crystal & case & method & remark & result \\
\hline
reaction SiCH3* + H* → CH4* + Si* on Si/Ti-terminated Ti5Si3(0001) & - & r2SCAN+rVV10//rev-vdW-DF2 & not checked against measurements; run without spin, with rev-vdW-DF2's change with spin added; the program warned about an electronic state & energy change of the surface reaction, each species adsorbed on its own 1.38 eV \\
Si(100)-(2×1), with one Cl on each dimer atom & etch step (*Ge)(*Si)SiCl2 + Cl(g) → (*Ge)SiCl3 + *Si• (Cl• breaking the Si-Si back bond; once the site has reacted with 1 Cl2; Ge in place of one of the site's Si neighbours), 1.18 nm² cell & RPBE//r2SCAN+rVV10 & not checked against measurements; includes the strain of a crowded layer; other bonds change too; without the halogen atom's spin-orbit coupling & product energy minus the sum of the isolated reactant energies -1.48 eV \\
bond scission in HCOOH* to give HCO* and OH* on Ru(10-15) with a pre-existing CO adlayer of density 8.9 nm⁻² & slab cell with a surface area of 1.35 nm² & optB88-vdW//rev-vdW-DF2 & not checked against measurements; the layer rearranges into a higher form than its reference, and a lower one may exist; the search may have missed a lower arrangement of the layer & energy change of the surface reaction, each species adsorbed on its own -0.14 eV \\
Ir–CH3C(O)CHC(CH2)O bond cleavage in Ir(CH3C(O)CHC(CH2)O)(CO)2*, yielding Ir(CO)2* and CH3C(O)CHC(CH2)O*, on Ir(100) & - & rev-vdW-DF2 & this method puts whole depositions too far uphill & energy change of the surface reaction, each species adsorbed on its own -0.32 eV \\
I loss from TaNI3* to give TaNI2* and I* on the N-terminated (10-11) facet of epsilon-TaN & - & optB88-vdW//rev-vdW-DF2 & this method puts whole depositions too far uphill & energy change of the surface reaction, each species adsorbed on its own -0.60 eV \\
the reaction Al(EtCp)Cl* → AlCl* + (EtCp)* on Al-terminated NiAl(100) & - & rev-vdW-DF2 & this method puts whole depositions too far uphill; an adsorbate's ring lies on the surface, and has nearly left its metal & energy change of the surface reaction, each species adsorbed on its own -0.86 eV \\
the reaction Rh(CH2CHCH2)(CO)2* + O* → Rh(CH2CHCH)(CO)2* + OH* on Rh(100) & - & optB88-vdW//rev-vdW-DF2 & this method puts whole depositions too far uphill & energy change of the surface reaction, each species adsorbed on its own -0.30 eV \\
the reaction cyclo[CH(SiI3)CHCHCHCH]* → (Cp)* + SiI3* on Si-terminated hexagonal MoSi2(10-11) & - & optB88-vdW//rev-vdW-DF2 & not checked against measurements; the surface itself rearranges; an adsorbate has partly split & energy change of the surface reaction, each species adsorbed on its own -0.22 eV \\
elementary step CH2CHO* + O* → CH2CO* + OH* on Pt(111) & - & optB88-vdW//rev-vdW-DF2 & not checked against measurements & energy change of the surface reaction, each species adsorbed on its own -0.61 eV \\
dissociation of adsorbed CH2OH into adsorbed CH2 and OH on the (101) surface of θ-CuAl2, Al/Cu-terminated & - & r2SCAN+rVV10//rev-vdW-DF2 & not checked against measurements & energy change of the surface reaction, each species adsorbed on its own -1.31 eV \\
Si2N2O (amorphous, surface groups per nm²: 1.7 NH2, 3.4 OH, 3.4 NH) & etch step (*NH)(*O)SiF2 + HF(g) + NH3(g) → (*NH)SiF3 + *OH + NH3(g) (HF breaking the Si-O back bond, with NH3 as the proton's relay; once the site has reacted with 1 HF), Si site (starting bonds F 1.58, F 1.60, O 1.62, N 1.68 Å) whose 1.62 Å bond is broken, cell area 1.18 nm² & rev-vdW-DF2//r2SCAN+rVV10 & not checked against measurements; its edge-sharing tetrahedra may be unusually reactive; one patch of a glass that a learned potential made; one site of one small amorphous model; the surface is metastable, as it has a lower form & reaction energy ΔE_r (free reactants → free products) -0.46 eV; energy of the adsorbed products relative to the separated reactants -0.66 eV \\
surface reaction SiF3CH3_ads → CH3_ads + SiF3_ads at the Co/Si-terminated (110) surface of CoSi2 & - & optB88-vdW//rev-vdW-DF2 & not checked against measurements & energy change of the surface reaction, each species adsorbed on its own -0.24 eV \\
the reaction cyclo[CH(SiH)CHCHCHCH]* → cyclo[CH(Si)CHCHCHCH]* + H* on Ni/Si-terminated NiSi(010) (axes b < a < c) & - & rev-vdW-DF2 & not checked against measurements & energy change of the surface reaction, each species adsorbed on its own -0.01 eV \\
a-SiO2 with 4.1 OH/nm² & reaction O-H* + O-Ta(NMe2)4* → (O)2Ta(NMe2)3* + HNMe2 (later ligand exchange; following O-H* + Ta(NMe2)5 → O-Ta(NMe2)4* + HNMe2; the grafted Ta is bonded to one O of the surface), in-plane supercell area 1.45 nm² & r2SCAN+rVV10 & not checked against measurements; one patch of a glass that a learned potential made & reaction energy ΔE_r to the isolated products 0.14 eV; reaction energy to the separated products at the best site found -0.04 eV; ΔE_r to the adsorbed product state, prior to desorption -0.76 eV; desorption energy of the gaseous product 0.89 eV \\
otherwise clean Ge(001)-2×1 with in-plane strain ε∥ = +1.5% & reaction GeH3* → GeH2* + H* (decomposition of an adsorbed fragment; the group's H moves to a surface Ge atom that is two bonds from its site, and its Ge atom bonds to a surface Ge atom that is two bonds from its site) at the two atoms of one dimer (Ge-GeH3 and Ge-H), in-plane supercell area 2.64 nm² & r2SCAN+rVV10 & not checked against measurements; a state with two lone dangling bonds may have a lower, spin-polarized form & reaction energy (negative = exothermic) -0.08 eV \\
elementary step CHCCHC* → CCHCC* + H* on the Si-terminated (210) surface of HfSi (cell with b < c < a) & - & r2SCAN+rVV10//rev-vdW-DF2 & not checked against measurements & energy change of the surface reaction, each species adsorbed on its own 0.57 eV \\
amorphous Zr2Al2O7 network & reaction Zr-O + H2 → Zr-H + H-O of one molecule with one Zr-O bond, one representative scissile bond (2.17 Å), attacked Zr centre bound to 7 O, leaving-group O bound to 1 Al and 2 Zr at 97° and 107° to the scissile bond & rev-vdW-DF2 on r2SCAN+rVV10 geometries & the same calculation in r2SCAN+rVV10 missed its lab check on reaction energies; a learned potential made the glass; other bonds change too; the search is unsure in glasses with a metal; the attacked bond doesn't fully break & ΔE_rxn (vs. free molecule + empty glass, negative = favourable) 1.84 eV \\
surface reaction CCCC(CF2)O* → CCCC(CF)O* + F* over η2-CuAl(001) (Al/Cu termination, b < c < a setting) & - & r2SCAN+rVV10//rev-vdW-DF2 & not checked against measurements; the surface itself rearranges & energy change of the surface reaction, each species adsorbed on its own -1.32 eV \\
H-terminated InN(0001) apart from the reaction site & reaction Cl* + H* → HCl(g) (recombinative desorption) at two neighbouring top atoms (In-Cl and In-H), fractional H surface coverage 0.75, slab supercell with 1.30 nm² surface area per side & HSE06-D3(BJ)//r2SCAN+rVV10 & not checked against measurements; its electronic state is in doubt & reaction energy ΔE_r to the isolated products 2.20 eV \\
amorphous InGaZnO4 with 6.9 OH per nm² & reaction O-H* + SnBr4 → O-SnBr3* + HBr (first ligand exchange), 1.16 nm² cell & rev-vdW-DF2//r2SCAN+rVV10 & not checked against measurements; one patch of a glass that a learned potential made; other bonds change too & reaction energy after byproduct desorption, relative to the separated reactants -0.28 eV; ΔE (separated reactants → adsorbed products, before desorption) -0.67 eV; desorption energy of the gas-phase product 0.39 eV \\
(110) facet of NiF2 & ligand transfer F* + AlCl(CH3)2 → Cl* + AlF(CH3)2, which hands Cl to a top Ni atom (originally bonded to 5 F), 1.20 nm² slab cell & r2SCAN+rVV10 & not checked against measurements; the ligand ends on another atom & reaction energy ΔE = E(separated products) − E(separated reactants) -0.57 eV \\
reaction HfCp2Cl* → HfCpCl* + (Cp)* on Hf/N-terminated HfN(100) & - & optB88-vdW//rev-vdW-DF2 & this method puts whole depositions too far uphill & energy change of the surface reaction, each species adsorbed on its own -0.46 eV \\
AlH2(acac)* → AlH2* + acac* step on the Al-terminated (10-11) facet of Ni2Al3 & acac: acetylacetonate & optB88-vdW//rev-vdW-DF2 & this method puts whole depositions too far uphill; a bond is so stretched that an adsorbate may be little more than its pieces & energy change of the surface reaction, each species adsorbed on its own 0.37 eV \\
SiHF2(a) → SiHF(a) + F(a) on the Si-terminated (110) face of Mo5Si3 & - & RPBE//rev-vdW-DF2 & not checked against measurements & energy change of the surface reaction, each species adsorbed on its own 0.64 eV \\